Computed values

hydroxylated wurtzite ZnO(0001), with 5.6 bridging OH per nm², etch step *Zn + *OH + HF(g) + H2O(g) → *Zn-F + H2O(g) + H2O(g) (HF turning OH into H2O, with H2O as the proton's relay), 1.08 nm² cell
functional: HSE06-D3(BJ)//r²SCAN+rVV10
remark: not checked against measurements; a better way to the gas may need less; a higher saddle may lie on the way; other bonds change too; the polar slab has an unscreened field; the saddle covers only a later part of the step
overall E_a (max. rise from any state to a later one, incl. desorption): 2.52 eV

inward transport of hydrogen atoms at the (100)-oriented molybdenum surface, 15.1 H/nm² (12/cell), weakest-bound adatom, surface → subsurface (≤ 2.15 Å deep), most stable site of each, rest on the surface
functional: BEEF-vdW on rescaled rev-vdW-DF2 geometries
remark: not checked against measurements
zero-point-exclusive overall barrier height: 1.12 eV